- Zr2FePd3 [R-3m]: EAM (force field) elastic stiffness c44 50.80 GPa, Poisson's ratio νH in the Hill approximation 0.365, polycrystalline longitudinal sound velocity 5.518 km/s, transverse sound velocity vt of the polycrystalline aggregate 2.544 km/s, Debye temperature ΘD from the average sound velocity 334.0 K
- In2AlAs2Sb [P3m1], at 2 GPa: DFT (LDA) average volume per atom 26.6 A^3/atom
- RuCoSi2 [P21]: DFT-PBEsol shortest Co nearest-neighbour distance 2.305 Å, first-shell Co bond distance (max.) 2.839 Å
- NiAgIn [P63/mmc]: PW91 near-Fermi-level density of states (DOS, window half-width ≈ 0.2 eV) 0.528 states/eV per atom